Computed values

WC-type HfS was studied in r²SCAN+rVV10, where its shear modulus equals 104 GPa and its Young's modulus equals 257 GPa.

Within r2SCAN, orthorhombic ScTi4N5 (Immm) is found to have a shear modulus of 195 GPa and a Young's modulus of 473 GPa.

Within r2SCAN, trigonal Lu3SeS2 (P-3m1) is found to have a shear modulus of 44 GPa and a Young's modulus of 115 GPa.

β-As2Te3 (R-3m) was studied in r²SCAN+D4, where its shear modulus equals 21 GPa and its Young's modulus equals 51 GPa.